With MACE-MPA-0 (machine-learned potential), we obtain for Nb2O6PbSr (Fm-3m) a Voigt–Reuss–Hill shear modulus of 56.56 GPa, a Young's modulus E in the Hill approximation of 152.8 GPa, a maximum phonon frequency at Γ (simulation cell) of 626.6 cm^-1, a Hill-averaged Poisson ratio of 0.351, an aggregate compressional wave velocity V_P of 5.961 km s⁻¹ and a transverse wave speed c_T in a polycrystalline solid of 2.857 km s⁻¹.
Experimentally, CsI (CsCl type, Pm-3m) has a shear modulus of 7.3 GPa and a Poisson's ratio of 0.255 (286 K, Hill average from single-crystal constants, ultrasonic pulse). Experimentally, CsI (cubic, Pm-3m) has a Young's modulus of 18 GPa (polycrystal, 293 K). Calculations on cesium iodide (CsI) (Fm-3m) with r²SCAN yield a Voigt–Reuss–Hill shear modulus of 4.63 GPa, a Young's modulus E in the Hill approximation of 11.98 GPa, a C11 of 24.12 GPa, a C12 of 2.57 GPa, a C44 of 2.41 GPa and a Hill-averaged Poisson ratio of 0.295.
With MEAM (force field), we obtain for CoCu3 (Pm-3m) a Voigt–Reuss–Hill shear modulus of 64.29 GPa, a Young's modulus E in the Hill approximation of 169.1 GPa, a C11 of 206.6 GPa, a C12 of 124.9 GPa, a C44 of 87.13 GPa and a Hill-averaged Poisson ratio of 0.315.
Calculations on AlInN2 (P-4m2) with GGA-PBEsol yield a Voigt–Reuss–Hill shear modulus of 78.37 GPa, a Young's modulus E in the Hill approximation of 203.2 GPa, an enthalpy of mixing ΔH_mix from the F-43m end members InN and AlN of 52.70 meV/atom, a Hill-averaged Poisson ratio of 0.296, an aggregate compressional wave velocity V_P of 6.999 km s⁻¹ and a transverse wave speed c_T in a polycrystalline solid of 3.767 km s⁻¹.
With PET-OMAD-S (machine-learned potential), we obtain for In4GaAlAs6 (Cm) a Voigt–Reuss–Hill shear modulus of 27.75 GPa, a Young's modulus E in the Hill approximation of 71.60 GPa, a Hill-averaged Poisson ratio of 0.290, an empirically estimated Vickers hardness of 4.190 GPa, an aggregate compressional wave velocity V_P of 4.215 km s⁻¹ and a transverse wave speed c_T in a polycrystalline solid of 2.292 km s⁻¹.
Calculations on Li2AuAlAs2 (R3m) with MACE-MPA-0 (machine-learned potential) yield a Voigt–Reuss–Hill shear modulus of 21.21 GPa, a Young's modulus E in the Hill approximation of 56.44 GPa, a C11 of 90.07 GPa, a C12 of 42.78 GPa, a C13 of 39.06 GPa and a C33 of 79.75 GPa.
Calculations on BaHfO6SrTi (Pmmm) with MACE-MPA-0 (machine-learned potential) yield a Voigt–Reuss–Hill shear modulus of 98.01 GPa, a Young's modulus E in the Hill approximation of 245.5 GPa, a maximum phonon frequency at Γ (simulation cell) of 751.8 cm^-1, a Hill-averaged Poisson ratio of 0.252, an aggregate compressional wave velocity V_P of 6.653 km s⁻¹ and a transverse wave speed c_T in a polycrystalline solid of 3.829 km s⁻¹.
Experiment gives AlN (P63mc) a shear modulus of 131 GPa (ceramic, average over several tests, plate impact tests) and a Poisson's ratio of 0.25 (ceramic, hot-pressed). Experiment gives AlN (hexagonal, P63mc) a Young's modulus of 350 GPa (ceramic, approximate). With GGA-PBEsol, we obtain for zinc-blende aluminum nitride a Voigt–Reuss–Hill shear modulus of 119.7 GPa, a Young's modulus E in the Hill approximation of 299.8 GPa, a C11 of 288.4 GPa, a C12 of 158.9 GPa, a C44 of 180.4 GPa and a Hill-averaged Poisson ratio of 0.253.
Calculations on TiTaO4 (P21/c) with SevenNet-0 (machine-learned potential) yield a Voigt–Reuss–Hill shear modulus of 74.06 GPa, a Young's modulus E in the Hill approximation of 197.5 GPa, a maximum phonon frequency at Γ (simulation cell) of 671.7 cm^-1, a Hill-averaged Poisson ratio of 0.333, an aggregate compressional wave velocity V_P of 6.495 km s⁻¹ and a transverse wave speed c_T in a polycrystalline solid of 3.248 km s⁻¹.
With r²SCAN, we obtain for platinum monosulfide (PtS) (P4_2/mmc) a Voigt–Reuss–Hill shear modulus of 35.59 GPa, a Young's modulus E in the Hill approximation of 98.68 GPa, a C11 of 214.9 GPa, a C12 of 58.28 GPa, a C13 of 128.1 GPa and a C33 of 322.6 GPa.
Calculations on Ag3Ni3Sn2 (P-4m2) with SevenNet-l3i5 (machine-learned potential) (remark: doubtful: it relaxed to a cell whose proportions differ from the given one's by over 8%) yield a Voigt–Reuss–Hill shear modulus of 24.23 GPa, a Young's modulus E in the Hill approximation of 68.13 GPa, a C11 of 153.7 GPa, a C12 of 103.6 GPa, a C13 of 110.8 GPa and a C33 of 131.5 GPa.
Calculations on CuGe2SrZn (I-4m2) with PET-OMat-S (machine-learned potential) yield a Voigt–Reuss–Hill shear modulus of 35.35 GPa, a Young's modulus E in the Hill approximation of 88.92 GPa, a C11 of 117.6 GPa, a C12 of 25.35 GPa, a C13 of 37.55 GPa and a C33 of 114.8 GPa.